## ligand substitution [Ru(H2O)6]³⁺ + C2H4NO2⁻ → [Ru(C2H4NO2)(H2O)4]²⁺ + 2 H2O in water, ligand, in any protonation state: acetohydroxamate
PBE0-D3(BJ)/SMD//B3LYP-D4 with 12 explicit outer waters results
remark: the same calculation in ωB97M-V/SMD missed its lab check; the method's mean absolute error on like measurements is 2.2 log units
log₁₀ K_bind (25 °C): 14.2

## amorphous Ga2O3, O atom (bonded to 3 Ga; 3.63 Å from the defect) at an O vacancy (charge +2; the missing O was bonded to 3 Ga; nearest metals Ga at 2.2 Å, Ga at 2.4 Å, Ga at 2.7 Å, Ga at 3.4 Å and Ga at 3.5 Å)
LAK on r2SCAN geometries results
remark: such values missed their lab check; a learned potential made the glass
¹⁷O NMR quadrupolar coupling parameter C_Q: 4.98 MHz

## CuAu-I ordered In0.5Ga0.5As, H-Si pair (H_i–Si_Ga), In and Ga in alternate (001) planes (the real alloy is mostly random), charge 0, atom: As with 1 Si at 2.38 Å, 1 Ga at 2.49 Å and 2 In at 2.65 Å, 2.4 Å from the defect
PBEsol ΔSCF on r2SCAN geometries results
remark: such values missed their lab check; one k-point can split like atoms by about 0.3 eV
As 3d core-electron binding energy shift (ΔCEBE) relative to the pristine lattice: 0.18 eV

## (10-10)-cut slab of B4 (wurtzite, P63mc) GaN with 5 cationic layers and vacuum on both sides, bare surfaces
one-shot HSE06 on r2SCAN+rVV10 orbitals and geometries results
remark: not checked against measurements; the k-mesh can miss a band edge
χ (bulk CBM, two-surface average): 3.45 eV

## α-cristobalite SiO2(101) with 4.9 single silanols per nm², C atom (bonded to 3 H and Al; one of 2 alike) of intact adsorbed AlMe2(OiPr), coverage 0.61 per nm²
PBEsol ΔSCF on r2SCAN+rVV10 geometries results
remark: not checked against measurements
C 1s core-level shift with respect to C bound to 3 H and Al in gaseous dimethylaluminum isopropoxide: -0.99 eV

## intermediate of the gas-phase ligand exchange Ni(CH2CHCH2)Cp + BH3 → NiHCp + BH2CH2CHCH2, on the singlet surface, new bonds made with the old ones still present
ωB97X-D3(BJ) results
S − ΣS(free reactants) at 298 K, 1 bar: -155.5 J/(mol K)
length of the extra nickel-boron bond connecting the two reaction partners: 2.32 Å
Ni-B MBO (additional reactant–reactant bond): 0.28
Hirshfeld charge of the first reactant fragment: 0.25 e

## unsaturated bond on a Si atom bonded to three other Si atoms, close to the interface of HfSiO4 on Si(001), 0.6 Å into the Si from interface 1, the upper (001) face of Si against HfSiO4, total charge 0, reaction: Si• + H2O → Si-OH + H
r2SCAN meta-GGA results
remark: one path at one site in one model; the released atom ends up bonded, not free; an end point may not be fully relaxed; the path dips below its end; the products have a lower arrangement; not checked against measurements
final-state energy relative to the isolated neutral dangling bond and gas-phase H2O: -0.05 eV

## a-InGaZnO4 at a low density of 5.53 g/cm³, O atom (neighbours Ga at 1.82 Å (which has 4 O), Zn at 1.99 Å (5 O), In at 2.09 Å (5 O); 2.48 Å from the defect) at an O vacancy holding one H (charge +1; as H on metal; the missing O was bonded to 1 In and 2 Ga; nearest metals Ga at 1.7 Å, In at 2.2 Å, Ga at 2.5 Å, Zn at 3.0 Å and Ga at 3.5 Å)
HSE06 on r2SCAN geometries results
remark: such values missed their lab check; a learned potential made the glass
¹⁷O NMR quadrupolar coupling parameter C_Q: 5.71 MHz
EFG tensor asymmetry: 0.50

## otherwise H-terminated Ge(001)-2×1, band of the bend of GeH bonded to two Ge (the lower in wavenumber of 2 such; one mode per cell) at the reacting site after the step GeH3* → GeH* + H2(g) (at the two atoms of one dimer (Ge-GeH3 and Ge-H)), 2.6 nm² surface cell
rev-vdW-DF2 results
remark: the product may have lower forms
harmonic frequency ω: 429 cm^-1

## isolated He atom on free-standing pristine single-layer 1H-WS2, physisorbed
r2SCAN+rVV10 results
distance from the centre plane of the sheet: 4.91 Å
Bader charge q on the He atom: 0.00 e
minimum guest-to-sheet helium–sulfur distance r_min: 3.81 Å
maximum displacement of the membrane atoms: 0.00 Å
total magnetic moment: 0.00 μ_B

## Y-doped layered hexagonal Al0.75Sc0.25N (8.33% of cation sites, layers held flat), film constrained in plane to the (0001) net of the wurtzite phase, equibiaxial strain -1%, alloy modeled by one Al32Sc12Y4N48 SQS
DFT-LDA results
remark: the same calculation in HSE06 missed its lab check
calculated E_gap (counting any defect levels): 1.34 eV

## methyl-terminated OSG (SiCOH) with Me/Si = 1.0 (Si22C22O33H66 cell), reaction Si-O + HF → Si-F + H-O of one molecule with one Si-O bond, one typical bond, r = 1.63 Å, θ(Si–O–Si) = 148°, nearest neighbors of attacked Si: 3 O and 1 C, of leaving O: 2 Si
r2SCAN on r2SCAN+rVV10 geometries results
remark: barely checked against measurements; the glass is a bond-switching model; probably about 0.2 eV too low, to judge by coupled cluster on molecules; a higher saddle may lie on the way
transition-state energy relative to the gas-phase molecule and pristine glass: 0.98 eV
ΔE‡ relative to the molecule's lowest minimum beside the bond: 1.27 eV

## vacuum-separated HfO2 (101) slab containing 6 cation planes and constructed from the tetragonal structure (space group P42/nmc), indexed on a 3.6 × 3.6 × 5.2 Å cell, bare, doped with 1 Si for Hf per 45 Å² cell, dopants in the outermost cation layer
r2SCAN on r2SCAN+rVV10 geometries results
remark: the same calculation in r2SCAN+rVV10 missed its lab check; the doped film is only metastable
segregation energy, E(Si at this site) − E(Si at slab center): -0.240 eV per Si

## interstitial H near the interface of nitrided SiO2 on 4H-SiC(11-20), 3.8 Å into the amorphous SiO2 from interface 2, bonded to 1 N at charge +1, bonded to 1 Si at charge -1, Fermi level at the VBM of 4H-SiC, against H2 molecules
r2SCAN meta-GGA results
remark: one site in one model; not checked against measurements
formation energy of the 0 charge state: 2.31 eV
formation energy of the -1 charge state: 3.06 eV

## gas-phase dissociation TaCl4(NHtBu) → TaCl3(NHtBu) + Cl
PBE0-D3(BJ)//ωB97X-D3(BJ) results
remark: not checked against measurements
bond dissociation energy at 0 K: 3.73 eV

## short-circuited metal-ferroelectric-metal capacitor of P4mm KNbO3(001) with SrO-terminated SrNbO3(001) as the metal, ferroelectric thickness 17 cation layers, NbO2 terminal planes, cubic perovskite SrNbO3 contacts strained to match the film, ideally abrupt interfaces, one domain
r2SCAN+rVV10 results
remark: not checked against measurements; sensitive to the k-mesh; carriers spilled into the film in r2SCAN+rVV10, so barriers and fields reflect a pinned band edge, not the interface; rough, as the potential in the film isn't linear
displacement field D in the middle of the film: 12.6 μC/cm²

## monoclinic (P21/c) HfO2, clamped to the polar phase's (101) plane at -2% biaxial strain, in its own lowest orientation
DFT-LDA results
remark: not checked against measurements; the monoclinic phase is strongly distorted
smallest pseudocubic lattice constant: 4.878 Å
pseudocubic lattice parameter bpc, with apc ≤ bpc ≤ cpc: 5.139 Å
longest pseudocubic lattice parameter: 5.414 Å

## bare (111)-oriented copper surface, F atom (bonded to C; one of 4 alike) of intact adsorbed C2F4, surface concentration Γ = 1.14 nm⁻²
r2SCAN ΔSCF on r2SCAN+rVV10 geometries results
remark: not checked against measurements
chemical shift of the fluorine 1s binding energy relative to fluorine bonded to carbon in C2F4 vapour, corrected by adding the work function of the adsorbate-free surface: -4.49 eV
initial-state F 1s chemical shift referenced to C-bonded F in the free C2F4 molecule, after adding the surface's pre-adsorption work function: -1.45 eV
electronic relaxation part of the work-function-corrected fluorine 1s XPS shift vs. F attached to C in C2F4 vapour (Φ of the adsorbate-free surface added): -3.04 eV

## gas-phase dissociative ionization e⁻ + ScMe2(OH) → ScMe(OH) + CH3⁺ + 2 e⁻
B2GP-PLYP-D3(BJ)//ωB97X-D3(BJ) results
remark: not checked against measurements
0 K thermochemical threshold energy: 12.67 eV

## Lu3Ge4 (Cmcm), r²SCAN geometry, a < b < c setting
PBEsol + Boltzmann transport with a constant mean free path results
remark: the same calculation in r2SCAN missed its lab check
ordinary RH at 295 K (H ∥ a, low-field limit, negative if electron-like): 0.943 ×10⁻¹⁰ m³/C
low-field ordinary Hall constant at 295 K for a field applied along the b direction (positive if hole-like): 9.41 ×10⁻¹⁰ m³/C
weak-field ordinary Hall constant at 295 K for a c-axis field (positive if hole-like): 5.57 ×10⁻¹⁰ m³/C
directionally averaged low-field Hall coefficient R0 at T = 295 K: 5.31 ×10⁻¹⁰ m³/C

## Cl at the Σ11 (113)[1-10] symmetric tilt grain boundary in fcc Rh, most stable interstitial site, one solute atom per 0.84 nm²
r2SCAN meta-GGA results
remark: this method missed its lab check
ΔE_seg (bulk Rh substitutional reference, negative = exothermic segregation): 0.92 eV

## Sn(NMe2)4 adsorbed on bare InP(110), associative (non-dissociative) adsorption at 0.68 nm⁻²
ωB97M-V//r2SCAN+rVV10 results
remark: the same calculation in r2SCAN+rVV10 missed its lab check; partly dissociated, with a bond stretched by over 18%; at best metastable, as a reacted form is lower in r2SCAN+rVV10
electronic adsorption energy ΔE_ads, exothermic negative: -2.24 eV

## Ge-O bond rupture in the SiGe-oxide model cluster Ge(OH)3-OSi(OH)3 by the F⁻ anion in aqueous media, with 3 extra explicit water molecules and 1 M etchant, via an associative route
ωB97M-V/C-PCM//B3LYP-D4 results
remark: this method missed its lab check
free energy of the pre-reaction complex with respect to the isolated reactants at 25 °C: -12.6 kJ mol⁻¹
free energy of the Ge–F bond-forming transition state TS1 relative to the isolated reactants at 25 °C: -6.9 kJ mol⁻¹
ΔG of the adduct intermediate with respect to the separate reactants at 25 °C: -27.8 kJ mol⁻¹
ΔG_TS2 relative to the free reactants (Ge-O breaking, T = 25 °C): 37.7 kJ mol⁻¹
Gibbs energy ΔG of the post-reactive complex relative to the reactants at infinite separation (25 °C): -11.7 kJ mol⁻¹

## AlN in the flat-layer P6_3/mmc-type hexagonal structure (planarity imposed), with Mg on 25% and Ta on 12.5% of cation sites, fully relaxed Al30Mg12Ta6N48 supercell, one special quasi-random structure
DFT-LDA results
remark: not checked against measurements
lattice parameter a: 3.386 Å
unit-cell dimension along the c axis: 4.186 Å

## free pair of neutral cobalt and gold atoms, lowest unrestricted SCF solution located
scalar-relativistic Hartree-Fock results
remark: unlike r2SCAN's
2M_S at R = 1.3 Å: 4
2M_S at R = 1.4 Å: 4
2M_S at R = 1.5 Å: 4
2M_S at R = 1.6 Å: 4
2M_S at R = 1.8 Å: 4
2M_S at R = 2 Å: 4

## m-ZrO2, substitutional Pd on the Zr site (PdZr), charge 0, atom: O with 1 Pd at 1.96 Å and 2 Zr at 2.09 to 2.12 Å, 2.0 Å from the defect
r2SCAN ΔSCF results
remark: such values missed their lab check
O 1s BE shift referenced to the same crystallographic site in the pristine host: 0.48 eV
O 1s core-level binding energy shift relative to the average over O sites in the perfect crystal: 0.25 eV
initial-state component of the oxygen 1s XPS chemical shift, referenced to the same crystallographic site in the defect-free host: 0.98 eV
final-state term of the O 1s CLS (referenced to the equivalent site in the defect-free bulk): -0.50 eV

## the gas-phase reaction Hhfac → CF3CCC(CF3)O + H2O, Hhfac: hexafluoroacetylacetone (enol), hfac: hexafluoroacetylacetonate
ωB97M-V//PBE0-D3(BJ) results
remark: this method missed its lab check on main-group barriers
activation enthalpy ΔH‡ at 298 K, one step: 347.9 kJ mol⁻¹

## one H atom on free-standing pristine hexagonal bilayer SiO2, at the transition state for passing through
rev-vdW-DF2 on r2SCAN+rVV10 geometries results
total magnetic moment: 1 μ_B

## breaking of the Si-N bond by OH⁻(aq) in SiN_x modeled as the cluster Si(NH2)2(OH)-NHSiH3, no further explicit waters, etchant at 1 mol/L, associative path
ωB97M-V/C-PCM//B3LYP-D4 results
remark: this method missed its lab check; with so few waters the separated reactants lie too high, so the etchant seems too reactive; ωB97M-V's Si-N barriers are far below those from measured etch rates
activation free energy at 25 °C (largest rise from the reactants or any earlier minimum): 60.9 kJ mol⁻¹
log10 of the per-bond transition state theory rate in s⁻¹ at 25 °C in 1 M etchant: 2.1

## reaction MoH2Cp2* + H* → MoH2(Cp)* + CpH* on Mo(110) precovered with 11.4 H per nm², supercell area of 1.75 nm²
RPBE//rev-vdW-DF2 results
remark: an adsorbed state may be short-lived; the barrier may be far too high, as the path may not begin at the reactant's lowest pose; the barrier may be too low, as DFT didn't follow the whole path; DFT didn't follow the whole path
reaction barrier referenced to the separately adsorbed reactants: 1.75 eV

## LuPtGe (Pnma), DFT-r2SCAN optimised structure, b0 < a0 < c0
HSE06 hybrid DFT results
ballistic-limit conductance per cross-sectional area, current crossing the (111) plane: 0.478 ×10¹⁵ S/m²

## V-doped 2H-MoSe2 (P63/mmc, 12.5% of Mo sites substituted, 2.0×10²¹ cm⁻³), bulk layered structure, periodically repeated neutral impurities, r2SCAN+rVV10 lattice of the pure host, spin-orbit coupling not included
TASK on r2SCAN+rVV10 geometries results
remark: not checked against measurements
ΔEV on doping (host-core aligned): 0.227 eV
VBM spectral weight: 79 %
vanadium character of the valence band edge: 20 %
spin splitting at the top of the valence band (E_minority − E_majority): 0.270 eV
doping-induced conduction band edge shift (aligned at the host cores): 0.075 eV
spectral weight PKm(k) of the conduction band edge state: 94 %